{"compound": "Ca5P8", "space_group": "C2/m", "method": "r²SCAN + spin-orbit coupling", "thermopower S (undoped, best-conducting direction, 900 K) [μV K⁻¹]": -412, "Seebeck coefficient S of the undoped material at 900 K along the axis of second-highest conductivity [μV K⁻¹]": -250, "intrinsic Seebeck coefficient along the least conductive principal axis at 900 K [μV K⁻¹]": -254}
{"compound": "iridarsenite (IrAs2)", "system": "n-type carriers", "method": "HSE06 + spin-orbit coupling", "maximum PF/τ at 300 K with a Seebeck coefficient of at least 100 μV/K in magnitude [×10¹⁰ W/(m K² s)]": 12}